Al₂NbRu in P4/mmm, tetragonal by MACE-MPA-0 (machine-learned potential) → stiffness matrix element C44 94.92 GPa, Poisson's ratio from the Hill-averaged bulk and shear moduli 0.294, aggregate compressional wave velocity VP 6.266 km/s, vt (polycrystal) 3.386 km/s, Debye temperature derived from elastic moduli 454.7 K
Ga₅P₃Sb₂ in R3m, rhombohedral by PET-OMAD-S (machine-learned potential) → stiffness matrix element C44 32.06 GPa, Poisson's ratio from the Hill-averaged bulk and shear moduli 0.271, Vickers hardness HV from an empirical formula 5.290 GPa, aggregate compressional wave velocity VP 4.772 km/s, vt (polycrystal) 2.674 km/s, Debye temperature derived from elastic moduli 310.6 K
CaMgSb in I4/mmm, tetragonal by PET-OMAD-S (machine-learned potential) → stiffness matrix element C44 24.89 GPa, Poisson's ratio from the Hill-averaged bulk and shear moduli 0.220, aggregate compressional wave velocity VP 4.608 km/s, vt (polycrystal) 2.761 km/s, Debye temperature derived from elastic moduli 307.3 K
LaMg₂NbO₆ in R3, rhombohedral by SevenNet-0 (machine-learned potential) → stiffness matrix element C44 47.87 GPa, Poisson's ratio from the Hill-averaged bulk and shear moduli 0.300, aggregate compressional wave velocity VP 6.034 km/s, vt (polycrystal) 3.226 km/s, Debye temperature derived from elastic moduli 462.1 K